Calculated properties

Q: What does r2SCAN+rVV10 give for one Cu adatom on surface-alloyed Ta(110) (top-layer atomic ratio Cu:Ta = 1:3) (remark: not checked against measurements; the added element's arrangement is assumed)?
A: The ΔE$_{hop}$, easy direction is 0.530 eV.

Q: What does B2GP-PLYP-D3(BJ)//ωB97X-D3(BJ) give for the reaction Ir(O$_{2}$CH)(g) + e⁻ → Ir(g) + O$_{2}$CH⁺(g, rearranged) + 2e⁻ (remark: not checked against measurements; a ground state's spin is unsure)?
A: The 0 K thermochemical threshold energy is 10.62 eV.